Computed values

Task: estimate the r2SCAN+rVV10 result for a Pd-on-Zn substitution (Pd_{Zn}) in ordered Mg₀.₅Zn₀.₅Se [P-4m2] (alloy with ordered site occupancies).
Answer: dNN(Pd–Se) at q = -2 2.45 Å and displacement of Pd from the lattice site in charge state -2 1.03 Å